crystal, case, theory, mean Born effective charge of N (perpendicular to c) [e], mean Born effective charge of N (along c) [e]
"AlN (wurtzite), Ga content 4.17% and Gd content 4.17% of cation sites", "stress-free, one quasi-random Al44Ga2Gd2N48 cell", r²SCAN+rVV10, -2.58, -2.72